First-principles data

A surface Al atom (bonded to 9 Al, and to Si of the adsorbate; 0.2 Å above the adsorbate-free surface's top heavy atom) beside intact adsorbed SiHCl3 on clean Al(111) (coverage = 0.91/nm2) was studied in RPBE ΔSCF on r²SCAN+rVV10 geometries (remark: its lab check passed, but had no case like this; partly dissociated, with a bond stretched by over 18%; at best metastable, as a reacted form is lower), where its Al 2p3/2 core-level binding energy relative to EF (calibrated against one experimental peak) equals 72.63 eV and its Al 2p3/2 binding energy shift relative to the substrate peak equals -0.01 eV.
Within r2SCAN, interfacial In in the Ir(111)/Ti-TiN(111) coincidence interface (Ti-terminated TiN) (substituting at the Ir site of greatest compression, areal density one solute per 1.02 nm², 16:13 cell matching, rotation angle 13.9°, TiN in-plane strains of 0.8% and 0.8%) (remark: not checked against measurements; an idealized interface, with no sites tried inside the TiN) is found to have a solute binding energy relative to a substitutional site in bulk Ir, negative if bound of 0.04 eV.
Within HSE06, a lanthanum vacancy defect (VLa) in rhombohedral perovskite LaAlO3 (total magnetization (μB): 2 for q = -1, 1 for q = -2) is found to have a (−/2−) CTL above the VBM of 0.64 eV and a (−/2−) CTL below the CBM of 4.82 eV.
An O atom (of a hydroxyl; neighbours Ga at 2.11 Å (which has 6 O), In at 2.27 Å (6 O), In at 2.57 Å (6 O); H at 0.974 Å; 0.97 Å from the defect) at interstitial H (charge +1; as a hydroxyl; nearest metals Ga at 2.4 Å, In at 2.6 Å, In at 2.7 Å, In at 2.8 Å and In at 3.1 Å) in a-In-Ga-O (cation ratio In:Ga = 3:1) (1 eV smearing, energy calibration from the experimental ZnO peak position) was studied in LAK with a full core hole on r²SCAN geometries (remark: not checked against measurements; a learned potential made the glass), where its σ_peak (O K-edge absorption, 1st of 3 peaks) equals 1.31 Mb, its O K-edge XANES peak height (absolute cross section, 2nd of 3 peaks) equals 0.77 Mb and its σ_peak (O K-edge XAS, peak 3 of 3) equals 0.46 Mb.
perovskite-phase SrZrO3 with 1 nitrogen and 1 fluorine co-substituted for oxygen in every 8 formula units (zero-stress geometry in P1, lowest-energy atomic arrangement found, axes chosen so that apc ≤ bpc ≤ cpc) was studied in PBEsol (remark: the same calculation in r2SCAN+rVV10 missed its lab check; the cell is polar, so this may be a frozen ferroelectric's response), where its polar soft-mode frequency ωSM along a equals 206 1/cm, its ω_soft (E ∥ b) equals 199 1/cm, its soft-mode wavenumber along c equals 140 1/cm, its soft-mode fraction of the ionic dielectric tensor component ε_ion,aa equals 0.22, its soft-mode fraction of the ionic dielectric constant along b equals 0.10 and its soft-mode share of the c-axis lattice permittivity equals 0.12.
A Ga atom (neighbours O at 1.83, 1.88 and 1.88 Å; H at 1.58 Å; nearest metal Zn at 2.99 Å; 1.58 Å from the defect) at interstitial H (charge -1; as H on metal; nearest metals Ga at 1.6 Å, Ga at 2.1 Å, In at 3.1 Å, Ga at 3.3 Å and Ga at 3.4 Å) in a-InGaZnO (In:Ga:Zn = 1:4:1) was studied in r2SCAN (remark: not checked against measurements; a learned potential made the glass; usually not the lowest form at this charge; includes a lasting rearrangement of the glass; without the cell's charged background, about 0.2 eV higher per unit of positive charge; with the core hole its sign may differ), where its initial-state chemical shift of the Ga 1s binding energy from its mean in the defect-free film equals 0.34 eV and its Ga 1s binding energy shift in the initial-state approximation, relative to the same atom without the defect equals -0.02 eV.
The reaction SiCl3* → SiCl2* + Cl* (further dissociation; following Si2Cl6 → SiCl3* + SiCl3*; the grafted Si is bonded to one N of the surface; SiCl3 = trichlorosilyl) on bare β-Si3N4(0001) (1.50 nm² supercell) was studied in transition-state theory on RPBE//r²SCAN+rVV10 (remark: not checked against measurements; the starting surface has a lower form), where its common logarithm of the reaction rate constant over the barrier (s⁻¹) at T = 100 °C equals 4.9, its common logarithm of the reaction rate constant over the barrier (s⁻¹) at T = 200 °C equals 6.5, its common logarithm of the reaction rate constant over the barrier (s⁻¹) at T = 300 °C equals 7.6 and its common logarithm of the reaction rate constant over the barrier (s⁻¹) at T = 400 °C equals 8.3.
Ruthenium diffusion by exchange with a vacancy in TiAl3 (space group I4/mmm, #139) (initial Ru substitution on the Al sublattice with an Al vacancy, most stable pair places Ru on a Ti site, chemical-potential bounds set by the pure elements or zero vacancy formation energy, no other compounds considered) was studied in r2SCAN (remark: this method missed its lab check; an upper bound; diffusion in real samples may be far faster), where its activation energy of diffusion with equilibrium vacancies, Ti-rich equals 2.83 eV and its activation energy of diffusion with equilibrium vacancies, Al-rich equals 3.40 eV.
Ga on Zn's site next to a vacancy of Zn in InGaZnO4 (space group P2/m) (with its cations ordered, net spin 1 μB at charge +2 and 0 μB at charge +1) was studied in HSE06 + one-dimensional multiphonon theory (remark: one charge is never the lowest (negative U); other routes probably dominate; such values missed their lab check badly, and real capture can be far faster), where its direct multiphonon electron capture cross-section at 300 K, charge state +2 equals 5.7e-15 cm², its direct multiphonon electron capture cross-section at 150 K, charge state +2 equals 9.2e-15 cm², its direct multiphonon electron capture cross-section at 450 K, charge state +2 equals 4.2e-15 cm², its electron trapping coefficient at 300 K via direct multiphonon emission, trap charge state +2 prior to capture equals 1.3e-07 cm³/s and its activation energy of the electron capture cross-section near 300 K, charge state +2 equals -0.02 eV.
An O atom (bonded to 1 In, 2 Ga and 1 Zn; to 2 Ga and 1 Zn without the defect; 2.49 Å from the defect) at interstitial H (charge -1; as H on metal; nearest metals In at 1.7 Å, Ga at 1.8 Å, Ga at 2.5 Å, Zn at 3.1 Å and Ga at 3.4 Å) in a-InGaZnO (In:Ga:Zn = 1:2:1) was studied in r2SCAN (remark: such values missed their lab check; a learned potential made the glass; usually not the lowest form at this charge; includes a lasting rearrangement of the glass), where its ¹⁷O C_Q equals -4.63 MHz and its asymmetry parameter of the nuclear quadrupole interaction equals 0.69.
oxygen vacancy (V_O) close to the interface between amorphous HfO2 and amorphous In2O3 (z = 5.4 Å into a-HfO2 (z = 0 at interface 1), bonding neighbors: 2 Hf, EF = 0 at the a-In2O3 VBM, O2 molecules as chemical potential reference) was studied in HSE06 (remark: one site in one model; not checked against measurements), where its formation energy of the +1 charge state equals 3.03 eV and its formation energy of the 0 charge state equals 6.00 eV.
Within r²SCAN on HSE06 geometries, a calcium–germanium defect pair (CaAl–GeAl) in α-Al2O3 (space group R-3c, #167) (charge +1, spin 1/2, about C1 symmetry, nucleus: O with 4 Al at 1.84 to 1.98 Å, 2.8 Å from the atom with the most spin) is found to have an oxygen-17 quadrupole coupling constant (QCC) of 1.99 MHz and a Voronoi spin population of the atom of 0.030 electrons.
Within HSE06, La on Hf's site next to Sc on Hf's site in HfZrO4 (space group Pc) (polar orthorhombic phase, Hf and Zr in alternate (001) planes, charge -1, spin 1/2, about C1 symmetry, nucleus: O with 1 O at 2.08 Å, 2 Zr at 2.17 to 2.29 Å, 1 Hf at 2.20 Å and 1 Sc at 2.31 Å, 2.08 Å from the atom with the most spin) (remark: this charge is never the stable one) is found to have a ¹⁷O HFC principal value Aii (lowest in magnitude) of -16.5 MHz, an intermediate-magnitude principal value of the ¹⁷O hyperfine tensor of -17.0 MHz, a principal component of A(¹⁷O) with the largest absolute value of -213 MHz and an A_iso^core(¹⁷O) of 55.9 MHz.
Within r²SCAN+rVV10, wurtzite AlN doped with 16.7% Fe on the cation sites (zero stress, single Al40Fe8N48 SQS, homogeneous polarization switching via the nonpolar h-BN-like phase) (remark: this method missed its lab check; an electronic state is unsure; real films switch at far lower fields) is found to have an intrinsic coercive field from the maximum slope of the switching path, forward of 29.4 MV/cm and a homogeneous-switching coercive field from the path's steepest slope, backward of 29.3 MV/cm.
Within B3LYP-D4/C-PCM, the aqueous cleavage of the Si-O bond of Si(OSiH3)F2-OSiH3 (a cluster model of SiO2) by acid hydrolysis with H3O⁺ (4 further explicit waters, etchant at 1 mol/L, associative path) (remark: this method missed its lab check; probably too high, as the hydronium must stay beside the bond) is found to have a Gibbs free energy increase at 25 °C between the two points that define the ωB97M-V barrier of 67.7 kJ mol⁻¹.
Within ωB97X-D3(BJ), the gas-phase silylation Ni(tmeda)Cl2 + SiH4 → Ni(tmeda)(SiH3)Cl + HCl (tmeda: tetramethylethylenediamine) is found to have a distance between the Ni and Cl atoms of the reacting bond in the first reactant of 2.21 Å, a Mayer's bond order for the reacting nickel-chlorine bond in the first-listed reactant of 0.83, a Hirshfeld partial charge on the Ni atom of the first reactant of 0.28 e, a r(H-Si) for the reacting bond of reactant 2 of 1.48 Å and a Mayer bond order of the second reactant's reacting hydrogen–silicon bond of 0.96.
An interstitial chlorine atom (Cl_i) in Nb (space group Im-3m, #229) (most favorable site, Cl 6-fold coordinated to Nb, μ_Cl referenced to HCl consumed and H2 formed) was studied in RPBE on rescaled r²SCAN geometries (remark: not checked against measurements), where its solution energy without ZPE correction equals 2.32 eV and its zero-point-corrected dissolution energy (zero-point term from r²SCAN) equals 2.34 eV.
Within r²SCAN+rVV10 on rescaled PBEsol geometries, adsorbed atomic H on the (111) surface of Rh (space group Fm-3m, #225) (hcp-hollow adsorption of H at a close-packed step (type B, triangular microfacet), binding to 1 Rh in the edge row and 2 in the terrace, H–H spacing 8.0 Å along the step, unreconstructed vicinal (332) with 12.3 Å terraces) (remark: not checked against measurements; run without spin, though the metal is nearly magnetic) is found to have a relative energy ΔE with respect to the most favorable terrace site of 0.09 eV.
Within DD-PBE0 on r²SCAN+rVV10 geometries, a SrZrO3-based perovskite alloy with 1 Nb on the Zr sublattice and 1 N on the O sublattice per 8 formula units (most favorable arrangement found, P1 symmetry, no external stress) (remark: not checked against measurements) is found to have a calculated band-gap energy of 4.54 eV.
The etch step (*Ge)(*Si)(*SiH)GeF + HF(g) + H2O(g) → (*Ge)(*SiH)GeF2 + *SiH + H2O(g) (HF breaking the Ge-Si back bond, with H2O as the proton's relay) on Si0.5Ge0.5(100)-(2×1):H (one H per dimer atom) (at the Ge initially bonded to F (1.77 Å), Si (2.40 Å), Si (2.47 Å) and Ge (2.44 Å), breaking its 2.40 Å bond, 1.22 nm² cell) was studied in r²SCAN+rVV10 (remark: one random arrangement of the alloy), where its Ge-F distance at the transition state (a bond that the reaction forms) equals 1.83 Å, its O-H distance at the transition state (a bond that the reaction forms) equals 1.01 Å, its Si-H distance at the transition state (a bond that the reaction forms) equals 1.85 Å, its fluorine–hydrogen separation in the transition state for the bond that breaks equals 1.51 Å, its oxygen–hydrogen separation in the transition state for the bond that breaks equals 1.20 Å and its germanium–silicon separation in the transition state for the bond that breaks equals 3.11 Å.
Titanium replacing cadmium (TiCd) in ordered Mg0.75Cd0.25Te (space group P-43m, #215) (atomically ordered alloy) was studied in r²SCAN+rVV10 with HSE06 band edges (remark: this method missed its lab check on levels), where its ZPL energy for electron capture by the +1 charge state equals 1.47 eV, its reorganisation energy λ for electron capture by a centre of charge +1 equals 0.29 eV, its ⟨ħω⟩ (e⁻ capture, initial q = +1) equals 25 meV, its lower-bound estimate of the Huang–Rhys parameter S for electron trapping in charge state +1 equals 11.9, its classical electron capture barrier for charge state +1 equals 1.18 eV and its emission FWHM at 300 K for electron capture in charge state +1 equals 0.30 eV.
Within r2SCAN, an extra Ir atom in amorphous GeSe2 (charge +1, mean over cells' lowest sites) (remark: this method missed its lab check; a learned potential made the glass; the guest binds to a flaw of the glass in some cells) is found to have a minimum interatomic distance to Ir of 2.38 Å.
Within ωB97X-D3(BJ), the pre-reactive complex for the protonolysis reaction VCl4 + H2O2 → V(OOH)Cl3 + HCl in the gas phase (multiplicity = 2) is found to have a hydrogen–chlorine distance for the bond that the reaction forms of 2.28 Å and a Mayer bond index of the H-Cl bond that the reaction creates of 0.08.
Within ωB97M-V//r²SCAN+rVV10, PH3 on the bare 4H-SiC(11-20) surface (coverage 0.93 per nm², reacted: split into PH2 (on C) and H (on Si), 1 P-H bond opened) (remark: the same calculation in r2SCAN+rVV10 missed its lab check; other products may be lower) is found to have a reactive adsorption energy E_ads vs. gas-phase adsorbate (more negative = stronger binding) of -2.60 eV.
Ge on Zn's site in zinc-blende ZnSe (space group F-43m) (net spin 0 μB at charge +2 and 1 μB at charge +1) was studied in HSE06 (remark: such energies were too low in their lab check), where its photon energy of vertical emission on electron capture at charge +2, if radiative equals 0.71 eV, its vertical photoionization energy for electron emission from charge state +1 equals 1.85 eV, its vertical optical emission energy, defect to valence band, charge +1 before capture equals 0.57 eV and its vertical valence-band-to-defect transition energy, initial charge +2 equals 1.71 eV.
Within r²SCAN on HSE06 geometries, an aluminum–silicon defect pair (AlHf–SiHf) in monoclinic HfO2 (space group P2_1/c, #14) (charge 0, spin 1/2, about C1 symmetry, nucleus: Hf with 7 O at 2.05 to 2.20 Å, 2.2 Å from the atom with the most spin) (remark: a lower, rearranged state exists; the isotropic part lacks core polarization) is found to have a Hf-177 isotropic HFCC of -17.2 MHz and a ¹⁷⁷Hf dipolar HFC A_dip (A∥ = A_iso + 2A_dip) of -0.91 MHz.
Within r²SCAN ΔSCF on HSE06 geometries, a C atom (bonded to 1 H at 1.09 Å and 3 Si at 1.86 to 1.87 Å; bonded to the added H; 0.7 Å into the 4H-SiC from the interface) at a Si vacancy with added 2 H (charge 0; 2.1 Å into the 4H-SiC from the interface) in a stack of SiO2 on (11-20)-oriented SiC (4H polytype) (remark: atoms' shifts narrowly missed their lab check; one small model of the interface) is found to have a C 1s core-level shift relative to the mean binding energy inside defect-free 4H-SiC of 0.23 eV.
Within rev-vdW-DF2 on r²SCAN+rVV10 geometries, the reaction Si-O + HF → Si-F + H-O of one molecule with one Si-O bond in amorphous Y2Si2O7 (mean over 2 typical bonds) (remark: the same calculation in r2SCAN+rVV10 missed its lab check on reaction energies; a learned potential made the glass; the search is unsure in glasses with a metal; many such bonds gave no path) is found to have a net reaction energy E_rxn (reference: molecule in vacuum and empty glass matrix, negative values favorable) of 0.55 eV.
Se on O's site in monoclinic ZrO2 (space group P21/c) (charge -1, spin 1/2, on the O site with 3 Zr at a mean 2.09 Å, about C1 symmetry, nucleus: O with 4 Zr at 2.14 to 2.28 Å, 2.14 Å from the atom with the most spin) was studied in HSE06, where its ¹⁷O hyperfine coupling (Axx + Ayy + Azz)/3 equals 1.79 MHz, its ¹⁷O dipolar hyperfine coupling T (A∥ = a_iso + 2T) equals -6.10 MHz, its oxygen-17 quadrupole coupling constant (QCC) equals -0.42 MHz, its nuclear quadrupole coupling asymmetry η equals 0.05, its Voronoi spin population of the atom equals 0.067 electrons and its local p-channel spin population (PAW-sphere projection) equals 0.013 electrons.
A surface Ge atom (bonded to 3 Ge, and to N of the adsorbate; 0.3 Å below the adsorbate-free surface's top heavy atom) beside reacted Ta(NMe2)5 (split into C8H24N4Ta (on Ge) and C2H6N (on Ge)) on bare Ge(100), with buckled dimers (p(2×2)) (coverage 0.78 per nm²) was studied in PBEsol ΔSCF on r²SCAN+rVV10 geometries (remark: its lab check passed, but had no case like this; a 3p hole stands in for the 3d one; other products may be lower), where its Ge 3d5/2 BE (vs. E_vac of the adsorbate-free surface, one-point calibration to experiment) equals 33.79 eV and its Ge 3d5/2 binding energy shift relative to the substrate peak equals -0.03 eV.
Within r²SCAN+rVV10, Si(100)-(2×1) surface with every dimer terminated by one H per atom, loaded with 2.5 HF/nm² (1.18 nm² supercell) (remark: a rebuilt layer, which a real surface needn't reach) is found to have a mean net atomic charge (Bader) before modification, surface Si that gains 1 added H neighbours of 0.45 e and a q_Si from Bader analysis, averaged over surface Si with 1 bonded added H, after modification of 1.15 e.
La/P co-doped orthorhombic Pbcn HfO2 with 3.12% La and 3.12% P on the cation sites (zero pressure, one Hf30LaPO64 SQS) was studied in r2SCAN (remark: not checked against measurements), where its smallest pseudocubic lattice constant equals 4.938 Å, its intermediate pseudo-cubic cell parameter equals 5.228 Å and its maximum pseudocubic lattice parameter equals 5.749 Å.